monoclinic HfO₂ (space group #14), Nb atom occupying a Hf lattice site complexed with an O-site vacancy, 3-fold Hf-coordinated O site, mean distance 2.08 Å, total magnetic moment 0 μB for q = +3 and 1 μB for q = +2 / HISS (remark: the pair isn't bound at some charges; the host also self-traps holes; such barriers missed their lab check, and real ones can be far lower) / classical hole capture barrier at charge +2 from the configuration coordinate diagram 1.49 eV / Marcus hole-capture barrier, q = +2 1.21 eV
alpha-quartz SiO2 (space group P3221), Mg on Si's site, net spin 1 μB at charge -1 and 0 μB at charge -2 / HSE06 (remark: such barriers missed their lab check, and real ones can be far lower) / height of the crossing point above the initial-state minimum in the configuration coordinate diagram, electron capture at q = -1 1.85 eV
4H-SiC, Ir interstitial, spin magnetic moments of 1 and 0 μB in charge states 0 and -1, respectively / HSE06 (remark: from an extrapolated curve; such barriers missed their lab check, and real ones can be far lower) / classical hole capture barrier at charge -1 from the configuration coordinate diagram 1.95 eV
beta-Si₃N₄, Zn atom occupying a Si lattice site, spin magnetic moments of 1 and 0 μB in charge states -1 and -2, respectively / r²SCAN (remark: from an extrapolated curve; such barriers missed their lab check, and real ones can be far lower) / classical hole capture barrier at charge -2 from the configuration coordinate diagram 0.19 eV / Marcus hole-capture barrier, q = -2 0.07 eV